As2GeHf (space group #59) was studied in r2SCAN+rVV10, where its density equals 8.90 g cm⁻³, its decomposition energy ΔEd (compound minus competing phases) equals 104 meV per atom, its atomisation energy per atom equals 4.77 eV/atom and its electronic DOS g(EF) equals 0.38 per eV per atom. Ba2TaO5 (space group P1) was studied in DFT (r2SCAN), where its density equals 6.97 g cm⁻³, its decomposition energy ΔEd (compound minus competing phases) equals 21 meV per atom and its atomisation energy per atom equals 6.32 eV/atom. Within r2SCAN+rVV10, Cr2SnTe5 (space group #166) is found to have a density of 6.45 g cm⁻³, a decomposition energy ΔEd (compound minus competing phases) of 22 meV per atom, an atomisation energy per atom of 3.27 eV/atom and an electronic DOS g(EF) of 0.40 per eV per atom. Mn4Nb2TiZn (space group #123) was studied in DFT (r2SCAN), where its density equals 7.16 g cm⁻³, its atomisation energy per atom equals 4.03 eV/atom and its electronic DOS g(EF) equals 0.502 per eV per atom. Zn2Sn2As3P (space group P1) was studied in r2SCAN+rVV10, where its density equals 5.33 g cm⁻³, its decomposition energy ΔEd (compound minus competing phases) equals 1 meV per atom and its atomisation energy per atom equals 3.13 eV/atom. Au5La3Si2 (space group #187) was studied in DFT (r2SCAN), where its density equals 10.44 g cm⁻³, its decomposition energy ΔEd (compound minus competing phases) equals 32 meV per atom, its atomisation energy per atom equals 4.67 eV/atom and its electronic DOS g(EF) equals 0.61 per eV per atom. Within DFT (r2SCAN), GeTa4 (space group #5) is found to have a density of 14.89 g cm⁻³, a decomposition energy ΔEd (compound minus competing phases) of 115 meV per atom, an atomisation energy per atom of 7.29 eV/atom and an electronic DOS g(EF) of 0.58 per eV per atom. NO2Ta2 (space group #1) was studied in DFT (r2SCAN), where its density equals 11.79 g cm⁻³, its decomposition energy ΔEd (compound minus competing phases) equals 55 meV per atom, its atomisation energy per atom equals 7.51 eV/atom and its electronic DOS g(EF) equals 0.07 per eV per atom. Within DFT (r2SCAN), Fe2Ge2Y (space group #139) is found to have a density of 6.87 g cm⁻³, a decomposition energy ΔEd (compound minus competing phases) of -27 meV per atom, an atomisation energy per atom of 4.72 eV/atom and an electronic DOS g(EF) of 0.32 per eV per atom. Within DFT (r2SCAN), SrTiCu (space group I4/mmm) is found to have a density of 4.01 g cm⁻³, a decomposition energy ΔEd (compound minus competing phases) of 44 meV per atom, an atomisation energy per atom of 3.51 eV/atom and an electronic DOS g(EF) of 0.56 per eV per atom. AuCrMoO6Ti (space group #1) was studied in r2SCAN+U, where its density equals 5.54 g cm⁻³ and its decomposition energy ΔEd (compound minus competing phases) equals 248 meV per atom. BiCs4Cu6F22Sb (space group #8) was studied in r2SCAN+U, where its density equals 4.79 g cm⁻³ and its decomposition energy ΔEd (compound minus competing phases) equals 28 meV per atom. Within DFT (r2SCAN), AlCo4Fe2Ge (space group #123) is found to have a density of 8.11 g cm⁻³, a decomposition energy ΔEd (compound minus competing phases) of -18 meV per atom, an atomisation energy per atom of 4.78 eV/atom and an electronic DOS g(EF) of 0.17 per eV per atom. CdMn3O4 (space group #215) was studied in r2SCAN+U, where its density equals 5.06 g cm⁻³ and its decomposition energy ΔEd (compound minus competing phases) equals 42 meV per atom. Cu3Ga2P4 (space group P3m1) was studied in r2SCAN+rVV10, where its density equals 4.98 g cm⁻³, its decomposition energy ΔEd (compound minus competing phases) equals 39 meV per atom, its atomisation energy per atom equals 3.89 eV/atom and its electronic DOS g(EF) equals 0.23 per eV per atom. AgAu5Se3 (space group #193) was studied in r2SCAN+rVV10, where its density equals 11.68 g cm⁻³, its decomposition energy ΔEd (compound minus competing phases) equals 170 meV per atom, its atomisation energy per atom equals 3.28 eV/atom and its electronic DOS g(EF) equals 0.05 per eV per atom. HfO4Zn2 (space group #227) was studied in DFT (r2SCAN), where its density equals 7.64 g cm⁻³, its decomposition energy ΔEd (compound minus competing phases) equals 175 meV per atom and its atomisation energy per atom equals 5.34 eV/atom. Within DFT (r2SCAN), Cs2SnZn (space group #63) is found to have a density of 4.23 g cm⁻³, a decomposition energy ΔEd (compound minus competing phases) of -33 meV per atom and an atomisation energy per atom of 1.78 eV/atom. Ga2O2Ti (space group #20) was studied in DFT (r2SCAN), where its density equals 5.14 g cm⁻³, its decomposition energy ΔEd (compound minus competing phases) equals 58 meV per atom, its atomisation energy per atom equals 5.15 eV/atom and its electronic DOS g(EF) equals 0.14 per eV per atom. Within r2SCAN+rVV10, GeNb2O7 (space group Pnma) is found to have a density of 5.04 g cm⁻³, a decomposition energy ΔEd (compound minus competing phases) of 51 meV per atom and an atomisation energy per atom of 6.33 eV/atom. IrMn2O6 (space group #150) was studied in r2SCAN+U, where its density equals 7.25 g cm⁻³, its decomposition energy ΔEd (compound minus competing phases) equals 67 meV per atom and its electronic DOS g(EF) equals 0.14 per eV per atom. HfLaSe5Y (space group #129) was studied in r2SCAN+rVV10, where its density equals 6.03 g cm⁻³, its decomposition energy ΔEd (compound minus competing phases) equals 292 meV per atom, its atomisation energy per atom equals 5.32 eV/atom and its electronic DOS g(EF) equals 0.11 per eV per atom. Within DFT (r2SCAN), Ca3Mg2As2S2 (space group C2/m) is found to have a density of 3.05 g cm⁻³, a decomposition energy ΔEd (compound minus competing phases) of 137 meV per atom and an atomisation energy per atom of 3.96 eV/atom. Within DFT (r2SCAN), C3CaZr5 (space group #8) is found to have a density of 5.37 g cm⁻³, a decomposition energy ΔEd (compound minus competing phases) of 221 meV per atom, an atomisation energy per atom of 6.45 eV/atom and an electronic DOS g(EF) of 0.63 per eV per atom.